Computed values

Task: estimate the r2SCAN molecular dynamics result for one impact of a neutral 15 eV Ar atom on (2×1)-reconstructed silicon (100) surface with one bromine atom bonded to each dimer atom (incident along the normal, aimed at a point 0.1 Å from the highest atom, which is Br, on a line that passes 0.10 Å from Br 2.1 Å above the top and 0.70 Å from Si at the top, slab at 0 K, depths below the host's highest atom, negative above it) (remark: one trajectory, not a mean).
Answer: kinetic energy of the slab (at 66 fs) 8.72 eV, kinetic energy of the slab (at 107.1 fs) 5.70 eV and kinetic energy of the slab (at 527.1 fs) 3.25 eV

Task: estimate the r2SCAN molecular dynamics result for one impact of a neutral 35 eV Ar atom on clean W(110) (incident along the normal, on a line that passes 0.87 Å from W at the top and 0.84 Å from W 2.1 Å below the top, slab at 0 K, depths below the host's highest atom, negative above it) (remark: one trajectory, not a mean).
Answer: kinetic energy of the slab (at 1 fs) 0.00 eV, kinetic energy of the slab (at 6 fs) 0.00 eV, kinetic energy of the slab (at 11 fs) 0.00 eV, kinetic energy of the slab (at 16 fs) 0.00 eV, kinetic energy of the slab (at 21.3 fs) 0.08 eV and kinetic energy of the slab (at 26.4 fs) 2.52 eV

Q: What does r2SCAN molecular dynamics give for one impact of a neutral 14.3 eV Xe atom on bare Pt(111) (incident at 45° from the normal, on a line that passes 1.53 Å from Pt at the top and 1.54 Å from Pt at the top, slab at 0 K, depths below the host's highest atom, negative above it) (remark: one trajectory, not a mean)?
A: The kinetic energy of the slab (at 1.3 fs) is 0.00 eV, the kinetic energy of the slab (at 16.5 fs) is 0.00 eV, the kinetic energy of the slab (at 30.6 fs) is 0.00 eV, the kinetic energy of the slab (at 44.8 fs) is 0.00 eV, the kinetic energy of the slab (at 59 fs) is 0.01 eV and the kinetic energy of the slab (at 73.6 fs) is 0.07 eV.

Q: What does r2SCAN molecular dynamics give for one impact of a neutral 5 eV Cl atom on fluorinated m-HfO2(-111) slab with F coverage of 18.3 nm⁻² (incident along the normal, on a line that passes 1.14 Å from F 1.0 Å above the top and 1.30 Å from Hf 0.5 Å below the top, slab at 0 K, depths below the host's highest atom, negative above it) (remark: the total energy wasn't well conserved; one trajectory, not a mean)?
A: The kinetic energy of the slab (at 336.8 fs) is 1.51 eV and the kinetic energy of the slab (at 378.8 fs) is 1.84 eV.